Simulation summary

Task: estimate the mBEEF result for monoclinic ZnCd5TeS3Se2 (Cm) (remark: doubtful: it includes the strain energy of another functional's geometry).
Answer: Cd5ZnS4Se2–Cd5ZnTe4Se2 mixing energy (Cm endmembers as reference) 24.64 meV per atom